First-principles data

C3H5N5O (P21/c) was studied in r2SCAN+rVV10, where its DOS effective mass md* of the conduction band equals 1.9 m₀, its effective DOS Nc (T = 300 K) equals 6.4e+19 cm^-3, its energy difference between the first and second conduction bands equals 0.07 eV, its mh* equals 2.3 m₀, its hole density-of-states effective mass equals 2.4 m₀ and its effective density of states in the valence band at room temperature equals 9.2e+19 cm^-3.
Hf3Zr2Rh2 (C2/m, no. 12) was studied in r²SCAN, where its mean Bader charge on hafnium atoms equals 0.87 e, its mean Bader charge on zirconium atoms equals 0.97 e and its mean Bader charge on rhodium atoms equals -2.28 e.
Within r2SCAN+rVV10, LaSnBi2 (P4/mmm, no. 123) is found to have a second-order elastic constant C11 of 67.1 GPa, a second-order elastic constant C12 of 52.5 GPa, a second-order elastic constant C13 of 54.7 GPa, a second-order elastic constant C33 of 65.6 GPa, a second-order elastic constant C44 of 29.3 GPa and a second-order elastic constant C66 of 17.7 GPa.
Within r²SCAN, CaPdSi (P213) is found to have a partial DOS of Ca 3d states at EF per eV and Ca atom of 0.18, a partial DOS of Pd 4d states at EF per eV and Pd atom of 0.092 and a partial DOS of Si 3p states at EF per eV and Si atom of 0.30.
Within r²SCAN, Y4Rh2Cu (R-3m, no. 166) is found to have a Rh-site Vzz of -0.66 ×10²¹ V/m², an EFG asymmetry parameter η at the Rh site of 0.00, a Cu-site Vzz of 0.12 ×10²¹ V/m², an EFG asymmetry parameter η at the Cu site of 0.00, a magnitude of the Cu quadrupole coupling constant of 0.643 MHz and a max. NQR freq. (Cu) of 0.322 MHz.
Within HSE06, MnSnF6 (R-3, no. 148) is found to have a theoretical bandgap of 4.07 eV.
NiHfF6 (R-3, no. 148) was studied in r2SCAN+U, where its dE_g/dP equals -19.1 meV/GPa, its theoretical derivative of the band gap with respect to ln V equals 0.20 eV, its theoretical direct band gap deformation potential ∂Eg,dir/∂ln V equals 0.17 eV, its logarithmic derivative of the magnetic moment with respect to volume equals -0.01 and its bulk modulus (K) equals 10.4 GPa.
Ca2SbO2Se2 (C2/m, no. 12) was studied in r²SCAN, where its CIE L* equals 60, its a* value equals -6, its b* value equals 5 and its C* (CIELAB color) equals 8.
Within r²SCAN, Sc3GaN (Pm-3m, no. 221) is found to have a cell volume per atom of 16.7 Å³ per atom.
Within r²SCAN, Ba2Zn4Al3Sn (P-4m2, no. 115) is found to have a minimum Zn–Al interatomic distance of 2.64 Å, a minimum Zn–Sn interatomic distance of 2.78 Å and a minimum Ba–Zn interatomic distance of 3.47 Å.
TiV2Rh (F-43m) was studied in r²SCAN, where its magnetization equals 0.17 T and its degree of spin polarisation at the Fermi energy equals -71 %.
Fe3NiPt12 (P4/mmm, no. 123) was studied in r²SCAN, where its local magnetic moment on Ni equals 0.90 Bohr magnetons.